Calculated properties

Within RPBE//r2SCAN+rVV10, the etch step (*Si)2(*SiCl)SiCl + HCl(g) → (*Si)(*SiCl)SiCl2 + *SiH (HCl breaking the Si-Si back bond; biaxially strained by +2%) on (2×1) Si(100) with one chlorine atom chemisorbed on each atom of the surface dimers (cell area 1.23 nm²) (remark: r2SCAN+rVV10 missed its lab check on barriers) is found to have an activation barrier (from the adsorbed state) of 2.06 eV, a transition-state energy (relative to the separated reactants) of 2.11 eV, a reverse barrier of 1.31 eV and an overall barrier (largest rise from any state to a later one) of 2.11 eV.